Calculated properties

Calculations on monoclinic AuLi3Zn in C2/c, #15 (with the lattice vectors of Pd3AuZn) with DFT-r2SCAN yield a calculated band gap of 0.00 eV.